We ran r2SCAN+rVV10 on Fd-3m C(100) on Pca21 ZrO2(100) and found that its W_sep is 2.82 J m⁻², its minimum atom–atom distance between film and substrate is 1.43 angstrom and its interfacial dipole is 1.55 eV.

When Pnma Ni2Si(101) on Pmmm KAuO2(011) is calculated with r2SCAN+rVV10 (remark: this method failed a lab check: work of separation), the W_sep is 1.99 J m⁻².

We ran r2SCAN+rVV10 on a film of Ag(100) on tetragonal YSi2(001) and found that its W_sep is 2.35 J m⁻², its minimum atom–atom distance between film and substrate is 2.55 angstrom and its work function difference (Ag minus YSi2) is -0.106 eV.

We ran r2SCAN+rVV10 on a film of CsCuO(100) on NaMgAs(001) and found that its W_sep is 0.531 J m⁻², its minimum atom–atom distance between film and substrate is 2.32 angstrom and its interfacial dipole is -0.554 eV.

We ran r2SCAN+rVV10 on Pbca HfO2(010) on P4/mmm Ca3BN3(110) and found that its W_sep is 1.76 J m⁻², its minimum atom–atom distance between film and substrate is 2.05 angstrom and its interfacial dipole is 3.12 eV.

When a film of Bi3Se4(0001) on Ba2TiSi2O8(100) is calculated with r2SCAN+rVV10 (remark: this method failed a lab check: work of separation), the W_sep is 0.393 J m⁻².

We ran r2SCAN+rVV10 on P4/nmm TaMoN(001) on Fm-3m PbPo(100) (remark: this method failed a lab check: work of separation) and found that its W_sep is 0.848 J m⁻².

We ran r2SCAN+rVV10 on a film of ScGe(111) on ScPtSb(110) (remark: this method failed a lab check: work of separation) and found that its W_sep is 1.80 J m⁻².